DFT results

[r²SCAN] NbW3Co3NiGe4 (Pm, monoclinic): DOS near EF (about ±0.4 eV) = 0.634 states/eV per atom, mixing energy relative to NbW3Ni4Ge4 and NbW3Co4Ge4 in the Pm structure = 5.558 meV/atom
[r²SCAN] TaCo4Cu (F-43m, cubic): DOS near EF (about ±0.4 eV) = 0.935 states/eV per atom, degree of spin polarisation around EF = -51.17 %, largest atomic spin magnetic moment = 1.668 μB
[HSE] Hf3ZrO (Pm-3m, cubic), N replacing O, 12.5% N substitution: DOS near EF (about ±0.4 eV) = 0.559 states/eV per atom
[r²SCAN] FeAlGe (I4mm, tetragonal) (remark: doubtful: the average over energy may be far from the value at the Fermi level itself, and can even change the other way): DOS near EF (about ±0.4 eV) = 0.179 states/eV per atom, degree of spin polarisation around EF = 87.55 %
[HSE] Sc6RuTeSe (P-6, hexagonal): DOS near EF (about ±0.4 eV) = 0.656 states/eV per atom
[DFT-LDA] Heusler ZrPd2Sn: DOS near EF (about ±0.4 eV) = 0.469 states/eV per atom
[optB88-vdW] Ir2Ni5Ga (Fmmm, orthorhombic), Ge replacing Ga, 1/4 substitution: DOS near EF (about ±0.4 eV) = 1.321 states/eV per atom
[r2SCAN+D3(BJ)-ATM] ZrTaSeTe3 (P3m1), neutral Te-on-Ta antisite, 24-atom cell: DOS near EF (about ±0.4 eV) = 0.414 states/eV per atom
[BEEF-vdW] Pt7Cu (Fm-3m), Ni substituting for Pt (next to 12 Pt), 1 in 28: DOS near EF (about ±0.4 eV) = 1.284 states/eV per atom
[HISS] Ba2Pd4AuSn3 (P-4m2, tetragonal), Si replacing Sn (5-fold site), 8.33% Si substitution: DOS near EF (about ±0.4 eV) = 0.392 states/eV per atom
[r²SCAN] YAuAl (Pnma, orthorhombic), Pt replacing Au, 1/8 substitution: DOS near EF (about ±0.4 eV) = 0.492 states/eV per atom
[rev-vdW-DF2] Mg5PtZn4 (P4/mmm, tetragonal) (remark: doubtful): DOS near EF (about ±0.4 eV) = 0.263 states/eV per atom
[LAK] rutile vanadium dioxide: DOS near EF (about ±0.4 eV) = 0.434 states/eV per atom, degree of spin polarisation around EF = 99.87 %, largest atomic spin magnetic moment = 1.122 μB
[SOGGA11] Pt3Cu2Al3 (P4mm, tetragonal): DOS near EF (about ±0.4 eV) = 0.379 states/eV per atom
[r²SCAN] Sr2MgRhO6 (I4/m, tetragonal), neutral O monovacancy (6-fold site), 30 atoms per supercell (remark: not the ground state; doubtful): DOS near EF (about ±0.4 eV) = 0.288 states/eV per atom, degree of spin polarisation around EF = -84.45 %, total magnetization of the cell = 7 μB
[HSE] B2 VRu (Pm-3m), Cr substituting for V, 25% Cr: DOS near EF (about ±0.4 eV) = 0.504 states/eV per atom, degree of spin polarisation around EF = 72.09 %, total magnetization of the cell = 5.316 μB, largest atomic spin magnetic moment = 3.267 μB